Simulation summary

Compound	Case	Theory	Remark	E_vac(with adsorbate) − E_vac(without adsorbate) [eV]
clean monoclinic HfO2(-111) surface	intact adsorbed SiCl4, surface coverage 0.76 nm⁻²	r²SCAN on r²SCAN+rVV10 geometries	at best metastable, as a reacted form is lower	0.83
TMS-functionalized α-cristobalite SiO2(101) with 2.4 O-TMS and 2.4 OH per nm²	intact adsorbed AlMe2Cl, surface coverage 0.61 nm⁻²	r²SCAN on r²SCAN+rVV10 geometries	one of several forms of this termination	0.32
fluorinated α-Al2O3(0001) surface with 15.3 bridging F atoms per nm²	reacted NH (turned into FHN (with F from the slab, on Al)), surface coverage 0.73 nm⁻²	r²SCAN on r²SCAN+rVV10 geometries	other products may be lower	0.05
clean Si(100)-p(2×2) surface with asymmetric dimers	intact adsorbed AlCl3, surface coverage 0.85 nm⁻²	r²SCAN on r²SCAN+rVV10 geometries	-	0.09